sinoite (Si2N2O), Co_{Si} defect, charge -2, spin 3/2, about C1 symmetry, nucleus: Si with 1 O at 1.64 Å and 3 N at 1.64 to 1.74 Å, 2.98 Å from the atom with the most spin by r²SCAN on HSE06 geometries (remark: the isotropic part lacks core polarization) → ²⁹Si Fermi contact term -1.12 MHz, anisotropic HF interaction constant b for ²⁹Si (defined by A∥ = a + 2b) -0.49 MHz
Si [Fd-3m], Ir_Si at the extrinsic Frank partial, Burgers vector 1/3⟨111⟩, line along ⟨110⟩, fault plane (111), core structure: 5/7 ring, with every atom fourfold, one defect per 15.4 Å of line by r2SCAN (remark: this method missed its lab check) → Eb to the dislocation (Eb > 0 attractive), EF − E_VBM = 0.16 eV 0.84 eV, Eb to the dislocation (Eb > 0 attractive), EF − E_VBM = 0.42 eV 1.16 eV
a-InGaO (In:Ga = 2:1), In atom (bonded to 5 O; 3.66 Å from the defect) at an O vacancy holding one H (charge -1; as H on metal; the missing O was bonded to 2 In and 1 Ga; nearest metals Ga at 1.9 Å, In at 2.2 Å, In at 2.3 Å, In at 3.0 Å and In at 3.6 Å) by HSE06 on r²SCAN geometries (remark: such values missed their lab check, which had only other elements; a learned potential made the glass; it may ionize in a larger cell; metals trap two of the electrons, and in HSE06 such forms are almost never as stable as charge +1; includes a lasting rearrangement of the glass) → C_Q (e²qQ/h) of ¹¹⁵In -288 MHz
Al3Ti [I4/mmm], self-supporting film (orientation (112), thickness 2.28 nm), D022 structure, 10 atomic layers, 300 K, current along [11-1] by r2SCAN (remark: not checked against measurements; magnetic here, unlike the bulk, perhaps spuriously; functionals differ widely on its moments) → ballistic conductance per unit width 10.1 G₀/nm, Sharvin conductance per unit area 0.342 ×10¹⁵ S/m², Sharvin conductance per unit area relative to the bulk value 0.663, CRTA conductivity divided by the bulk value at identical τ 0.428, majority-spin fraction of the ballistic conductance 48 %
bond-breaking step CH3CH2OH* → CH3CHOH* + hydrogen adatom on molybdenum (110) with a preadsorbed (CH3)3CN density of 2.9 nm⁻², 1.75 nm² cell by RPBE//rev-vdW-DF2 (remark: not checked against measurements) → ΔE of reaction with adsorbates at infinite separation 0.05 eV
TiSi [Pnma], Au migration by the vacancy mechanism, on Ti's site, paired with a vacancy of Ti, axes b < c < a by optB86b-vdW on r²SCAN geometries (remark: not checked against measurements) → solute–vacancy binding energy (positive = attractive) 0.49 eV
gaseous dichlorodioxomolybdenum (MoO2Cl2), O atom (bonded to Mo; one of 2 alike), isolated molecule by all-electron r²SCAN ΔSCF on r²SCAN+rVV10 geometries (remark: its lab check passed, but lacked some of these elements) → O 1s binding energy shift relative to O bonded to 2 H in gas-phase H2O -1.49 eV
Co [Fm-3m], free-standing 1.84 nm thick (110) film, 15 atomic layers by PBEsol (remark: not checked against measurements) → energy ΔE above the bulk crystalline phase (T = 0 K) 0.203 eV/atom, excess energy normalized by the nominal surface area at 0 K 2.88 J m⁻²
cubic BN, S_{N}-H_{i} pair, charge +1, spin 1/2, about Cs symmetry, nucleus: B with 4 N at 1.53 to 1.59 Å, 2.21 Å from the atom with the most spin, mean of 2 alike by HSE06 (remark: this charge is never the stable one; in a test radical the isotropic part was over 25% off the all-electron value) → a_iso(¹¹B) 13.8 MHz, b(¹¹B) (A∥ = a + 2b) 1.01 MHz
wurtzite GaN with 16.7% Mg and 16.7% Zr on the cation sublattice, (0001) film at 0% biaxial strain, one quasi-random Ga32Mg8Zr8N48 cell, uniform polarization reversal through the layered hexagonal structure by r²SCAN+rVV10 → average anion displacement relative to the cations 1.204 angstrom, effective charge of an anion over its travel -3.00 e
the transition state of the gas-phase protolysis NbH3Cp2 + HI → NbH2Cp2I + H2, singlet path by ωB97X-D3(BJ) → imaginary frequency ν‡ (absolute value) 462 1/cm, length of the extra niobium-hydrogen bond connecting the two reaction partners 2.67 angstrom, Nb–H Mayer BO (additional inter-reactant bond) 0.14, Hirshfeld charge of the first reactant fragment 0.55 e
bare Ta(110) surface, surface Ta atom (bonded to H and 10 Ta; level with the adsorbate-free surface's top heavy atom; one of 4 alike) beside reacted PH3 (split into P (on Ta) and 3 × H (on Ta)), coverage 0.81 per nm² by RPBE ΔSCF on r²SCAN+rVV10 geometries (remark: its lab check passed, but had no case like this; other products may be lower) → Ta 4f7/2 binding energy (referenced to the Fermi level, calibrated to one measured line) 21.85 eV, Ta 4f7/2 chemical shift referenced to the substrate's own Ta 4f7/2 line 0.29 eV
C_2O≡Si• center near the SiO2/3C-SiC(001) interface, 0.7 Å into the 3C-SiC from interface 1, total charge 0, reaction: Si• + H2 → Si-H + H by r2SCAN (remark: one path at one site in one model; the end is hardly a minimum; the same calculation in HSE06 missed its lab check) → FS energy referenced to the separated reactants, neutral dangling bond and gas-phase H2 0.92 eV
the gas-phase abstraction Al(CH3)2Cl + O → Al(CH2)(CH3)Cl + OH by ωB97X-D3(BJ) → entropy of activation at 298 K and 1 bar relative to the separated reactants on the triplet path -118.4 J/(mol K), change in zero-point energy on going from the free reactants to the triplet transition state -13.9 kJ/mol
AlAs, Cr_{Al} defect, net spin 3 μB at charge 0 and 4 μB at charge -1 by DD-r²SCAN (remark: such values missed their lab check) → free-to-bound emission linewidth at 0 K (electron capture in charge state 0) 0.14 eV, spectral width of the emission at T = 0 K (h⁺ capture, initial q = -1) 0.15 eV
monoclinic ZrO2, Ni_{Zr} defect, charge -1, spin 1/2, about C1 symmetry by DD-PBE0 on HSE06 geometries → total net spin on nickel atoms 0.98 electrons, total net spin on oxygen atoms 0.01 electrons, total net spin on zirconium atoms 0.02 electrons
SiH2Cl2* → SiHCl2* + H* step on PtSi(011) with Si termination, axes b < a < c, and 5.1 F per nm² preadsorbed, 1.58 nm² cell by rev-vdW-DF2 (remark: this method missed its lab check on clean surfaces' barriers; it binds differently on the clean surface) → difference in gas-referenced transition-state energy between the covered and clean surfaces (covered − clean) 0.17 eV
amorphous In-Ga oxide (In:Ga = 1:5), Ga atom (bonded to 4 O; to 5 O without the defect; 2.77 Å from the defect) at interstitial H (charge +1; as a hydroxyl; nearest metals Ga at 2.3 Å, Ga at 2.6 Å, Ga at 2.8 Å, Ga at 2.8 Å and Ga at 2.8 Å) by r2SCAN (remark: not checked against measurements; a learned potential made the glass; without the cell's charged background, about 0.2 eV higher per unit of positive charge; with the core hole its sign may differ) → initial-state Ga 1s core-level shift (CLS) from the mean Ga binding energy in the defect-free film 0.35 eV, Ga 1s binding energy shift in the initial-state approximation, relative to the same atom without the defect 0.10 eV
the aqueous equilibrium [Pt(C6H5N3)(H2O)3]²⁺ ⇌ [Pt(C6H5N3)(OH)(H2O)2]⁺ + H⁺, ligand, in any protonation state: benzotriazole by DLPNO-CCSD(T)/CBS//B3LYP-D4 plus ωB97M-V/SMD solvation with no outer waters and a literature proton hydration energy (remark: the same calculation in ωB97M-V/SMD missed its lab check; the method's mean absolute error on like measurements is 4.4 log units) → pK_a at 25 °C -2.2
bilayer of GaSe-type Ga2SSe (S-Ga-Ga-Se from the bottom) on SnS2 sliding from AbC AccA to AbC BaaB stacking, sites lettered from the bottom, anions in capitals, strained to a common lattice by LDA (remark: not checked against measurements; the LDA lacks long-range dispersion) → interlayer binding energy (in AbC AccA stacking) 9.50 meV/Å²
amorphous InGaZnO4 quenched at 3 K/ps, In atom (bonded to 5 O; to 6 O without the defect; 1.96 Å from the defect) at an O vacancy with one H 2.9 Å away (charge -1; as H on metal; the missing O was bonded to 3 In; the metals nearest to the vacant site are In at 1.9 Å, In at 1.9 Å, In at 2.0 Å, Zn at 2.9 Å and Ga at 3.5 Å) by HSE06 on r²SCAN geometries (remark: such values missed their lab check, which had only other elements; a learned potential made the glass; metals trap two of the electrons, and in HSE06 such forms are almost never as stable as charge +1; includes a lasting rearrangement of the glass) → C_Q (e²qQ/h) of ¹¹⁵In -154 MHz
a-InGaO (In:Ga = 1:2), O atom (bonded to 3 In and 1 Ga; 3.45 Å from the defect) at interstitial H (charge -1; as a hydroxyl; nearest metals In at 2.5 Å, In at 2.5 Å, In at 2.5 Å, Ga at 2.9 Å and Ga at 3.1 Å) by HSE06 on r²SCAN geometries (remark: such values missed their lab check; a learned potential made the glass; metals trap two of the electrons, and in HSE06 such forms are almost never as stable as charge +1; includes a lasting rearrangement of the glass; the sign means little, as η is near 1) → electric quadrupole coupling constant C_Q of the O-17 nucleus -2.63 MHz
non-crystalline Al2O3 layer over a non-crystalline InGaZnO4 underlayer, O atom (bonded to 3 Al at 1.75 to 2.01 Å; 3.2 Å from the defect's centre; 3.0 Å into the amorphous Al2O3 from the interface) at an O vacancy with added S (charge +2; 5.6 Å into the amorphous Al2O3 from the interface) in a stack by r²SCAN ΔSCF on HSE06 geometries (remark: atoms' shifts narrowly missed their lab check; one small model of the interface; includes a wider rearrangement of the stack) → O 1s CLS vs. mean BE inside defect-free a-Al2O3 0.32 eV
GaN, Cd_{Ga}-S_{N} pair, in its lowest form at each charge by HSE06 (remark: it may have changed its form; not checked against measurements) → strain-induced shift in formation energy under +2% in-plane biaxial strain on (001), q = +1, EF = E_VBM -716 meV
OsAl [Pm-3m], antisite disorder, long-range order parameter 0.75, where 1 is ordered and 0 random, begun with parallel moments, atoms at rest, averaged over directions by r²SCAN + Kubo-Greenwood on PBEsol geometries (remark: not checked against measurements; spin-orbit coupling, which is left out, would probably raise it; some moments ended antiparallel, which may not be the lowest order; this functional tends to overestimate metals' moments; relaxed without spin) → single-spin-channel residual resistivity ρ0 (spin parallel to the initial magnetisation) 310 micro-ohm cm, spin-down residual resistivity (spin antiparallel to the initial moments) 310 micro-ohm cm
gas-phase ion-pair formation e⁻ + BMe3(NHMe2) → BMe2(NHMe2)⁺ + CH3⁻ + e⁻ by B2GP-PLYP-D3(BJ)//ωB97X-D3(BJ) (remark: not checked against measurements) → thermodynamic energy threshold E_thr at 0 K 8.23 eV
Zn2SnO4 (P4122) with Sb on 6.25% of the Sn sites (7.7×10²⁰ cm⁻³), periodic array of neutral dopants, at the undoped r2SCAN lattice, no spin-orbit coupling by r2SCAN (remark: not checked against measurements) → doping-induced valence band edge shift (aligned at the host cores) -0.030 eV, valence-band-edge spectral weight after doping 99 %, VBM weight on Sb 0.0 %, CBM energy of the doped crystal relative to the pristine CBM, after alignment at the host cores -0.089 eV, conduction-band-edge spectral weight after doping 99 %, Sb contribution to the conduction band minimum 3.3 %
amorphous In-Zn oxide (In:Zn = 5:1), In atom (bonded to 5 O; to 6 O without the defect; 2.44 Å from the defect) at an O vacancy holding one H (charge +1; as H on metal; the missing O was bonded to 3 In; nearest metals In at 2.1 Å, In at 2.3 Å, In at 2.4 Å, Zn at 3.1 Å and In at 3.8 Å) by LAK on r²SCAN geometries (remark: such values missed their lab check, which had only other elements; a learned potential made the glass; the sign means little, as η is near 1) → C_Q (e²qQ/h) of ¹¹⁵In -224 MHz
gas-phase dissociation MgCp(OtBu)⁺ → MgCp + OtBu⁺ (rearranged) by ωB97M-V//ωB97X-D3(BJ) (remark: not checked against measurements) → dissociation energy at 0 K 1.66 eV
LiF(100), ligand transfer F* + GaCl3 → Cl* + GaFCl2, which hands Cl to a top Li atom (originally bonded to 5 F), 1.18 nm² cell by HSE06-D3(BJ)//r²SCAN+rVV10 (remark: r2SCAN+rVV10 missed its lab check on barriers; no saddle was found; the product has a lower form) → reaction barrier with respect to the adsorbed reactant 3.75 eV
amorphous Ga-Zn oxide (Ga:Zn = 1:2), O atom (bonded to 1 Ga and 3 Zn; 2.77 Å from the defect) at an O vacancy holding one H (charge -1; as H on metal; the missing O was bonded to 1 Ga and 2 Zn; nearest metals Zn at 1.5 Å, Ga at 1.6 Å, Zn at 1.9 Å, Ga at 3.2 Å and Zn at 3.2 Å) by HSE06 on r²SCAN geometries (remark: such values missed their lab check; a learned potential made the glass; metals trap two of the electrons, and in HSE06 such forms are almost never as stable as charge +1) → electric quadrupole coupling constant C_Q of the O-17 nucleus -3.80 MHz
IrSi [Pnma], Bi diffusion via vacancies, on Si's site, paired with a vacancy of Si, axes b < a < c, rich limits set by the pure elements or spontaneous vacancies, ignoring other compounds by r2SCAN (remark: this method missed its lab check; an upper bound; diffusion in real samples may be far faster) → activation energy of diffusion with equilibrium vacancies, Ir-rich 2.92 eV, activation energy of diffusion with equilibrium vacancies, Si-rich 4.38 eV